DFT results

DFT (r2SCAN) gives ZrNi4Ir intermetallic (F-43m, No. 216) a shear modulus of elasticity of 112 GPa and a tensile modulus of 289 GPa. r²SCAN+rVV10 gives InGe6Se8 (R-3) a shear modulus of elasticity of 14 GPa and a tensile modulus of 35 GPa. r²SCAN+rVV10 gives hafnium zirconium oxide (HfZr4O) (C2/c, No. 15) a shear modulus of elasticity of 62 GPa and a tensile modulus of 159 GPa. DFT (r2SCAN) predicts that AlGeSe (R-3m, No. 166) has a shear modulus of elasticity of 18 GPa and a tensile modulus of 44 GPa. DFT (r2SCAN) predicts that ReGa31Sb8As24 (R3m) has a shear modulus of elasticity of 43 GPa and a tensile modulus of 105 GPa. r²SCAN+rVV10 gives cesium mercury bromide (CsHg2Br5) (P21/m, No. 11) a shear modulus of elasticity of 6 GPa and a tensile modulus of 17 GPa. DFT (r2SCAN) predicts that Zr3GeO (Cmcm, No. 63) has a shear modulus of elasticity of 83 GPa and a tensile modulus of 212 GPa. DFT (r2SCAN) gives lithium copper ruthenium oxide (LiCu3Ru2O6) (C2/m, No. 12) a shear modulus of elasticity of 44 GPa and a tensile modulus of 118 GPa.